Calculated properties

## La2PtGeO6 [R-3]
MACE-MPA-0 (machine-learned potential) results
wavenumber of the lowest-lying optical phonon at the Brillouin zone centre (negative if imaginary): -109.2 cm-1

## Ga3PAs2 [P3m1, No. 156], biaxial ε∥ = -0.75%, (0001) plane
GFN1-xTB (tight binding) results
wavenumber of the lowest-lying optical phonon at the Brillouin zone centre (negative if imaginary): 46.15 cm-1

## Sc3NbN4 (scandium niobium nitride) [Pm-3m, No. 221], keeping the HfSc3N4 lattice
r²SCAN results
wavenumber of the lowest-lying optical phonon at the Brillouin zone centre (negative if imaginary): 209.9 cm-1

## W-Mo-Cu-Al compound WMoCuAl5 [P4/mmm, No. 123]
EAM (force field) results
wavenumber of the lowest-lying optical phonon at the Brillouin zone centre (negative if imaginary): 81.27 cm-1

## CuGaS2 (copper thiogallate) [P4/mmm, No. 123], uniaxially strained by +2% along [001]
CHGNet 0.3.0 (machine-learned potential) results
wavenumber of the lowest-lying optical phonon at the Brillouin zone centre (negative if imaginary): -186.9 cm-1

## ordered Na0.75Li0.25Br [P-43m, No. 215]
PW91 results
wavenumber of the lowest-lying optical phonon at the Brillouin zone centre (negative if imaginary): 43.76 cm-1
orientationally averaged electronic relative permittivity εr,∞: 2.386

## HfTaSi (hafnium tantalum silicide) [Pnma, No. 62]
SevenNet-l3i5 (machine-learned potential) results
wavenumber of the lowest-lying optical phonon at the Brillouin zone centre (negative if imaginary): 68.41 cm-1

## CdIn4As4O [R3m, No. 160]
GGA-PBE results
wavenumber of the lowest-lying optical phonon at the Brillouin zone centre (negative if imaginary): -35.91 cm-1

## ordered InP0.5As0.5 [P-4m2, No. 115], biaxial ε∥ = +1%, (110) plane
GFN1-xTB (tight binding) results
wavenumber of the lowest-lying optical phonon at the Brillouin zone centre (negative if imaginary): 35.32 cm-1

## Nb-Ti-Re compound Nb2TiRe [P2/m, No. 10]
PET-OMAD-S (machine-learned potential) results
wavenumber of the lowest-lying optical phonon at the Brillouin zone centre (negative if imaginary): 142.1 cm-1

## Sc3Al2GaN6 (scandium aluminum gallium nitride) [R3, No. 146]
PET-OMAD-S (machine-learned potential) results
wavenumber of the lowest-lying optical phonon at the Brillouin zone centre (negative if imaginary): 133.1 cm-1

## D022 titanium trialuminide
MACE-MPA-0 (machine-learned potential) results
wavenumber of the lowest-lying optical phonon at the Brillouin zone centre (negative if imaginary): 192.7 cm-1